* TaC(110)/FE-Hf0.5Zr0.5O2(001) (Pca2_1)/TaC(110) junction at zero bias (short circuit), 8 cation monolayers, chemically ordered, rocksalt TaC epitaxially strained to the ferroelectric, atomically sharp interfaces, monodomain, P referenced to the Fm-3m fluorite phase: r2SCAN+rVV10 (remark: not checked against measurements) polarization along the film normal for the mid-film structure at zero electric field, with respect to cubic fluorite 42.2 μC cm⁻², electric displacement field (D) at the film midplane 39.1 μC cm⁻², out-of-plane strain ε_33 at the film's midplane (reference: bulk at the same in-plane lattice) 0.4 %, average out-of-plane polar off-centering of cations relative to anions in the bulk 0.29 Å
* a shorted capacitor of polar (Pca21) Hf0.5Zr0.5O2 (111) between Rh(111) electrodes, 6 cation planes thick, ordered alloy, fcc Rh strained to fit the film, abrupt single-domain model, polarization counted from cubic fluorite, with 1/2 F added for each outermost cation at its top interface, polarized toward the top interface: r2SCAN+rVV10 (remark: not checked against measurements; the film became distorted at an interface) polarization along the film normal for the mid-film structure at zero electric field, with respect to cubic fluorite 39.8 μC cm⁻², out-of-plane strain ε_33 at the film's midplane (reference: bulk at the same in-plane lattice) -0.6 %, average out-of-plane polar off-centering of cations relative to anions in the bulk 0.17 Å
* ferroelectric Pca2_1 Hf0.5Zr0.5O2(001) film sandwiched between O-terminated RuO2(100) electrodes under short-circuit conditions, 8 cation planes thick, ordered alloy, rutile RuO2 strained to fit the film, abrupt single-domain model, polarization counted from cubic fluorite, with 1 O added for each outermost cation at its top interface, polarized toward the top interface: r2SCAN+rVV10 (remark: not checked against measurements; carriers spilled into the film in r2SCAN+rVV10, so barriers and fields reflect a pinned band edge, not the interface) polarization along the film normal for the mid-film structure at zero electric field, with respect to cubic fluorite 67.9 μC cm⁻², electric displacement field (D) at the film midplane 71.8 μC cm⁻²
* a shorted capacitor of polar (Pca21) Hf0.5Zr0.5O2 (001) between RuAl(110) electrodes, 10 cation planes thick, ordered alloy, CsCl-type RuAl strained to fit the film, abrupt single-domain model, polarization counted from cubic fluorite: r2SCAN+rVV10 (remark: not checked against measurements) polarization along the film normal for the mid-film structure at zero electric field, with respect to cubic fluorite 54.7 μC cm⁻², electric displacement field (D) at the film midplane 54.8 μC cm⁻², out-of-plane strain ε_33 at the film's midplane (reference: bulk at the same in-plane lattice) -0.1 %, average out-of-plane polar off-centering of cations relative to anions in the bulk 0.29 Å
* metal-ferroelectric-metal stack of (001)-oriented P4mm PbZr0.5Ti0.5O3 and Ir(001) electrodes at zero bias, 17 cation layers thick, (Zr,Ti)O2-terminated, ordered alloy, fcc Ir electrodes strained to the film, abrupt single-domain model: r2SCAN+rVV10 (remark: not checked against measurements; carriers spilled into the film in r2SCAN+rVV10, so barriers and fields reflect a pinned band edge, not the interface) P_z(E = 0) of the mid-film structure 75.8 μC cm⁻², electric displacement field (D) at the film midplane 73.8 μC cm⁻²
* short-circuited W(110)/Pca2_1-ZrO2(001)/W(110) heterostructure, 8 cation planes thick, bcc W strained to fit the film, abrupt single-domain model, polarization counted from cubic fluorite, with 1/2 O removed for each outermost cation at its top interface, polarized toward the top interface: r2SCAN+rVV10 (remark: not checked against measurements) polarization along the film normal for the mid-film structure at zero electric field, with respect to cubic fluorite 51.5 μC cm⁻², electric displacement field (D) at the film midplane 51.0 μC cm⁻², out-of-plane strain ε_33 at the film's midplane (reference: bulk at the same in-plane lattice) -0.1 %, average out-of-plane polar off-centering of cations relative to anions in the bulk 0.29 Å
* ferroelectric Pca2_1 Hf0.5Zr0.5O2(001) film sandwiched between Ti-terminated TiN(111) electrodes under short-circuit conditions, 8 cation planes thick, ordered alloy, rock-salt TiN strained to fit the film, abrupt single-domain model, polarization counted from cubic fluorite, with 1/2 O removed and 1/2 F added for each outermost cation at its top interface, polarized toward the top interface: r2SCAN+rVV10 (remark: not checked against measurements) polarization along the film normal for the mid-film structure at zero electric field, with respect to cubic fluorite 52.8 μC cm⁻², electric displacement field (D) at the film midplane 52.4 μC cm⁻², out-of-plane strain ε_33 at the film's midplane (reference: bulk at the same in-plane lattice) 0.0 %, average out-of-plane polar off-centering of cations relative to anions in the bulk 0.29 Å
* a shorted capacitor of polar (Pca21) HfO2 (001) between Ti-ended TiN(111) electrodes, 8 cation planes thick, rock-salt TiN strained to fit the film, abrupt single-domain model, polarization counted from cubic fluorite, with 1/2 O removed and 1/2 N added for each outermost cation at its top interface, polarized toward the top interface: r2SCAN+rVV10 (remark: not checked against measurements; a band edge is near the Fermi level in r2SCAN+rVV10, so carriers may spill into the film) polarization along the film normal for the mid-film structure at zero electric field, with respect to cubic fluorite 47.9 μC cm⁻², electric displacement field (D) at the film midplane 45.9 μC cm⁻²
* shorted Ru(0001)/t-Hf0.5Zr0.5O2(100) (P42/nmc)/Ru(0001) capacitor, 8 cation planes thick, ordered alloy, clamped to the polar phase's lattice, pseudocubic indices, fourfold axis in the plane along the polar phase's long axis, hcp Ru strained to fit the film, abrupt single-domain model: r2SCAN+rVV10 (remark: not checked against measurements; the electrode is strained by up to 5.9%) polarization along the film normal for the mid-film structure at zero electric field, with respect to cubic fluorite 8.1 μC cm⁻², electric displacement field (D) at the film midplane 7.9 μC cm⁻², out-of-plane strain ε_33 at the film's midplane (reference: bulk at the same in-plane lattice) 0.3 %
* shorted MIM capacitor with a wurtzite Al0.67Sc0.33N(0001) dielectric and Mo(110) electrodes, 8 cation planes thick, ordered alloy with zigzag chains of the rarer cation, bcc Mo strained to fit the film, abrupt single-domain model, with Al in place of all the outermost cations at its top interface, polarized toward the top interface: r2SCAN+rVV10 (remark: not checked against measurements) normal component of the zero-field polarization for the geometry of the film's central layers, measured from the centrosymmetric layered hexagonal structure 107.7 μC cm⁻², electric displacement field (D) at the film midplane 108.9 μC cm⁻², out-of-plane strain ε_33 at the film's midplane (reference: bulk at the same in-plane lattice) 0.4 %, average out-of-plane polar off-centering of cations relative to anions in the bulk 0.50 Å
* short-circuited VN(111)/Al0.86B0.14N(0001)/VN(111) capacitor with a wurtzite film and N-terminated electrodes, monodomain film with 8 cation planes, chemically ordered with the minority cation in zigzag chains, lattice mismatch taken up by straining the rocksalt VN: r2SCAN+rVV10 (remark: not checked against measurements; an electrode reconstructed; an interface reacted) normal component of the zero-field polarization for the geometry of the film's central layers, measured from the centrosymmetric layered hexagonal structure 137.8 μC cm⁻², out-of-plane strain ε_33 at the film's midplane (reference: bulk at the same in-plane lattice) 0.0 %
* ferroelectric Pca2_1 ZrO2(001) film sandwiched between Ti-terminated TiN(111) electrodes under short-circuit conditions, 8 cation planes thick, rock-salt TiN strained to fit the film, abrupt single-domain model, polarization counted from cubic fluorite, with 1 O added for each outermost cation at its top interface, polarized away from the top interface: r2SCAN+rVV10 (remark: not checked against measurements) polarization along the film normal for the mid-film structure at zero electric field, with respect to cubic fluorite 44.3 μC cm⁻², electric displacement field (D) at the film midplane 42.3 μC cm⁻², out-of-plane strain ε_33 at the film's midplane (reference: bulk at the same in-plane lattice) 0.2 %, average out-of-plane polar off-centering of cations relative to anions in the bulk 0.29 Å
* shorted MIM capacitor with a wurtzite AlN(0001) dielectric and Cr(111) electrodes, single-domain film of 8 cation layers, sharp interfaces, bcc Cr electrodes strained to the film lattice: r2SCAN+rVV10 (remark: not checked against measurements; an electrode reconstructed) normal component of the zero-field polarization for the geometry of the film's central layers, measured from the centrosymmetric layered hexagonal structure 136.3 μC cm⁻², electric displacement field (D) at the film midplane 137.3 μC cm⁻², out-of-plane strain ε_33 at the film's midplane (reference: bulk at the same in-plane lattice) 0.1 %